DFT results

Compound  Space group  Case  Method  Remark  Result  experiment
NbCoP  P$\bar{6}$2m  (10$\bar{1}$0) surface plane, 10.4 Å thick  r²SCAN  -  mean distance to the nearest neighbour 2.318 Å; distance between the film's outermost nuclei 9.204 Å; shortest distance between two atoms 2.229 Å  -
ordered Sn$_{0.5}$Si$_{0.5}$N  Ima2  -  DD-RSH-CAM  -  calculated band gap 1.3 eV  -
brookite TiO2  Pbca  (010) surface, 9.2 Å film  SevenNet-l3i5 (machine-learned potential)  -  surface energy 0.8 J/m²  TiO2 (brookite, Pbca): mean surface energy 1 J/m² (calorimetry)
LiLa$_2$FeO$_6$  R$\bar{3}$  Ra at the La position (Ra$_{\mathrm{La}}$), 1 out of 8  HLE16  not the ground state  net spin moment of the cell 13 μB; largest spin moment on one atom 2.815 μB  -
BaIrPdO$_6$  P312  neutral interstitial H atom (H$_{\mathrm{i}}$), 27-atom simulation cell, with respect to the elemental phases  AM05  doubtful: it includes the strain energy of another functional's geometry  defect formation energy -1.1 eV  -
TaSnSe$_2$  P$\bar{6}$m2  -  r²SCAN  -  density of states within about 0.4 eV of the Fermi level 0.381 states/eV per atom  -
ordered In$_{0.25}$Ga$_{0.75}$VO$_4$  C2  -  GGA-PBEsol  doubtful  hole mass (harmonic mean over directions) 1.101 m_e  -
ferroelectric LiNbO3  R3c  La substituting for Nb, 1 in 8  PET-OMat-S (machine-learned potential)  -  substitution energy 3.3 eV  -